Simulation summary

Within HSE06, a neutral vacancy on the titanium sublattice (VTi) in TiTaW2 [P4mm] (32-atom supercell, referenced to the pure elements) (remark: doubtful: it includes the strain energy of another functional's geometry) is found to have a formation energy of 3.74 eV.
Within r2SCAN+rVV10, CoPd4 [C2/m] is found to have a spin polarisation near the Fermi level of -44.32 % and a largest spin moment on one atom of 2.241 μB.
Strontium-site indium (InSr) in Sr4GeS5 [I4] (on 1 of 16 sublattice sites) was studied in CAM-B3LYP, where its net spin moment of the cell equals 1 μB and its largest spin moment on one atom equals 0.288 μB.
Within HSE06, the (001) surface of LuPtAl [Pnma] (film 11.5 angstroms in thickness) is found to have a theoretical band gap of 0.00 eV.
The (100) surface of TaRuCu2 [I4/mmm] (film 7.3 angstroms in thickness) was studied in N12, where its density of states within about 0.2 eV of the Fermi level equals 0.600 states/eV per atom.
The (010) surface of YWN3 [C2/m] (film 5.3 angstroms in thickness) was studied in HSE12s (remark: doubtful: it includes the strain energy of another functional's geometry), where its surface energy equals 1.58 J/m².
Within LDA, the (010) surface of Hf2NiGe2 [C2/m] (7.8 Å film) is found to have a work function of 4.31 eV.
A neutral Nb vacancy (10-fold site) in a sheet of Nb3Se2 (45-atom cell) was studied in PBEsol, where its work function equals 4.13 eV.
Within HSE06, the (100) surface of Pb4SnTe5 [Immm] (9.1 Å film) is found to have an electron affinity of 3.63 eV.
The (010) surface of ordered Rb0.2Na0.8I [C2/m] (film 6.9 angstroms in thickness) was studied in HSE03, where its theoretical band gap equals 3.67 eV.
The (110) surface of Ta2MnFe [P4/mmm] (film 4.3 angstroms in thickness) was studied in r2SCAN, where its density of states within about 0.2 eV of the Fermi level equals 0.939 states/eV per atom, its spin polarisation near the Fermi level equals -31.37 % and its largest spin moment on one atom equals 2.736 μB.
Within LDA, a sheet of NiTeS [P3m1] (4 layers) is found to have a cleavage energy of 0.73 J/m².
The (010) surface of Mg6SSe5 [C2/m] (film 11.5 angstroms in thickness) was studied in PBEsol, where its surface energy equals 0.78 J/m².
Within HSE06, a neutral In vacancy (site 1 of 7) in In7P6As [P1] (28-atom cell) is found to have a theoretical widest gap near the Fermi level of 0.986 eV and a theoretical gap between filled and empty levels of 0.000 eV.
Within HSE06@PBE, ZnTe [F-43m] is found to have a theoretical band gap of 2.10 eV. In the lab, ZnTe (F-43m) shows a band gap of 2.25 eV (sphalerite, at Γ).
LaNiPt3Ga6 [P-6m2] was studied in r2SCAN, where its formation energy equals -0.75 eV per atom.